Compound  Space group  System  Functional  Remark  Substitution energy [eV]
CsCl-type PdIn  -  Ca_Pd, 1 in 16  HSE06 hybrid DFT  -  1.70
Zn2SnSiN4  I-4  Bi_Sn, 1 in 5  DFT (PBEsol)  -  2.68
Sc4BiTe3  I4/mmm  Pb_Bi, 1 in 4  r2SCAN meta-GGA  -  0.30
PdGeS  Pca21  P_Ge, 1 in 8  DFT (PBEsol)  -  0.25
BeZn3Te4  P-43m  Se_Te, 1 in 16  PET-OMat-S+D3(BJ) (machine-learned potential)  -  -0.50
C54-TiSi2  -  Mo_Si, 1 in 24  r2SCAN meta-GGA  -  1.64
SrAuSi  P-3m1  Ba_Sr, 1 in 18  DFT (PBEsol)  -  0.21
CaLa2Cu3  P4/mmm  Ce_La, 1 in 8  rMS-RPBEl  doubtful: it includes the strain energy of another functional's geometry  0.25
IrSn  P-3m1  Ni_Sn, 1 in 18  DFT (PBEsol)  doubtful  2.70
karrooite (MgTi2O5)  Cmcm  Co substituting for Ti, 1 in 12  DFT (PBEsol)  doubtful  7.61
YAlGe  I4/mmm  Hf substituting for Y, 1 in 10  rev-vdW-DF2  doubtful: it includes the strain energy of another functional's geometry  0.85
RuO2  Pa-3  As substituting for O, 1 in 16  r2SCAN meta-GGA  -  4.44
LuAgSn  P31m  Sb_Sn (next to 3 Ag and 6 Lu), 1 in 9  DFT (PBEsol)  -  -0.10
LiNbO2  P63/mmc  Co substituting for Li, 1 in 8  r2SCAN+rVV10  -  4.18
Ti2Ni  Fd-3m  Ag_Ti (6-fold site), 1 in 16  r2SCAN meta-GGA  -  1.31
HfZr2TiN4  P4mm  W_Zr (site 1 of 2), 1 in 8  DFT (PBEsol)  -  3.47